Task: estimate the SG4 result for a neutral Mg vacancy defect (next to 2 Cu and 10 Mg) in Mg14CuAl (P-6m2) (48-atom supercell).
Answer: DOS within ~0.4 eV of EF 0.362 states/eV per atom

Task: estimate the r²SCAN result for a Fe atom occupying a Ru lattice site (site 1 of 3) in Ca2Ru3CoGe4 (P-4m2) (site fraction 1/9).
Answer: DOS within ~0.4 eV of EF 0.567 states/eV per atom

Q: What does r2SCAN+D3(BJ) give for a neutral O interstitial in LiVO2 (I41/amd) (32-atom supercell)?
A: The DOS within ~0.4 eV of EF is 0.249 states/eV per atom, the net μ_spin per cell is 0.013 Bohr magnetons and the highest spin magnetic moment among all atomic sites is 1.501 Bohr magnetons.

Q: What does GGA-PBEsol give for Zr4PN2 (Cmcm)?
A: The DOS within ~0.4 eV of EF is 0.448 states/eV per atom.

Q: What does GGA-PBEsol give for a Hg atom occupying a Zn lattice site (site 2 of 2) in BaPdZn2 (R3m) (site fraction 1/16)?
A: The DOS within ~0.4 eV of EF is 0.528 states/eV per atom.

Q: What does HSE give for Ca6Pt5Au (Immm)?
A: The DOS within ~0.4 eV of EF is 0.180 states/eV per atom.

Q: What does GGA-PBEsol give for a neutral Hf vacancy defect in Hf2Co3Si4 (P21/c) (36-atom supercell)?
A: The DOS within ~0.4 eV of EF is 0.529 states/eV per atom.

Task: estimate the HISS result for a neutral Pd-on-Sb antisite (8-fold site) in CePdSb2 (P4/nmm) (32-atom supercell) (remark: doubtful).
Answer: DOS within ~0.4 eV of EF 0.691 states/eV per atom

Q: What does r²SCAN give for a Ge atom occupying a Sn lattice site (site 1 of 2) in MoReSn2S8 (P1) (site fraction 1/6)?
A: The DOS within ~0.4 eV of EF is 0.274 states/eV per atom.

Q: What does r2SCAN+SOC give for ordered Ta0.5Nb0.5MoC (P3m1)?
A: The DOS within ~0.4 eV of EF is 0.370 states/eV per atom.

Q: What does r²SCAN give for La6Ni4N6Sb3P (Amm2)?
A: The DOS within ~0.4 eV of EF is 0.310 states/eV per atom and the mixing enthalpy with respect to I4/mmm La3Ni2N3P2 and I4/mmm La3Ni2N3Sb2 is 0.743 meV atom⁻¹.

Task: estimate the rev-vdW-DF2 result for CuSnS3 (P21/m).
Answer: DOS within ~0.4 eV of EF 0.328 states/eV per atom

Q: What does LDA give for a Se atom occupying a Te lattice site (site 1 of 2) in Y8GaTe4S3 (R-3m) (site fraction 1/8)?
A: The DOS within ~0.4 eV of EF is 0.393 states/eV per atom.

Task: estimate the LDA+SOC result for a Ta atom occupying a Sc lattice site in ScAu2Zn (Fm-3m) (site fraction 1/8).
Answer: DOS within ~0.4 eV of EF 0.446 states/eV per atom

Q: What does HISS give for a neutral Au vacancy defect (next to 5 Sb and 1 Sn) in Au3SnSb2 (I4/mmm) (30-atom supercell)?
A: The DOS within ~0.4 eV of EF is 0.326 states/eV per atom.

Task: estimate the LDA result for an Au atom occupying an Ir lattice site in D019 MoIr3 (site fraction 1/18).
Answer: DOS within ~0.4 eV of EF 0.699 states/eV per atom

Task: estimate the HSE result for a Ga atom occupying a Ge lattice site (site 3 of 3) in Ca5Ge3O (Fmmm) (site fraction 1/12).
Answer: DOS within ~0.4 eV of EF 0.373 states/eV per atom

Q: What does GGA-PBEsol give for Fe6PtPdNi4 (P4mm)?
A: The DOS within ~0.4 eV of EF is 0.804 states/eV per atom, the spin polarisation near the Fermi level is -43.27 % and the highest spin magnetic moment among all atomic sites is 2.753 Bohr magnetons.

Task: estimate the LDA result for Al substituting for Ru in SrRuO3 (I4/mcm) (12.5% Al).
Answer: DOS within ~0.4 eV of EF 0.594 states/eV per atom, spin polarisation near the Fermi level -0.91 %, net μ_spin per cell 9.819 Bohr magnetons and highest spin magnetic moment among all atomic sites 0.816 Bohr magnetons

Task: estimate the r²SCAN result for a neutral Ta vacancy defect (site 1 of 5) in HfTa7C8 (P2/m) (32-atom supercell).
Answer: DOS within ~0.4 eV of EF 0.270 states/eV per atom

Q: What does BEEF-vdW give for Fe2CuGa3 (P4/mmm)?
A: The DOS within ~0.4 eV of EF is 0.863 states/eV per atom, the spin polarisation near the Fermi level is -33.81 % and the highest spin magnetic moment among all atomic sites is 0.416 Bohr magnetons.

Task: estimate the r²SCAN result for LaPd3Ge (Imma).
Answer: DOS within ~0.4 eV of EF 0.482 states/eV per atom, Hill shear modulus 28.29 GPa, VRH Young's modulus 77.58 GPa, νH 0.371, polycrystalline P-wave velocity 3.964 km s⁻¹ and speed of sound (shear waves, polycrystal) 1.795 km s⁻¹

Q: What does HISS give for a neutral Ni-on-Ca antisite in CaNiSi3 (I4mm) (25-atom supercell)?
A: The DOS within ~0.4 eV of EF is 0.253 states/eV per atom.

Task: estimate the GGA-PBEsol result for a Pb atom occupying a Si lattice site (5-fold site) in Mg5Si3 (I4/mcm) (16.7% Pb doping).
Answer: DOS within ~0.4 eV of EF 0.384 states/eV per atom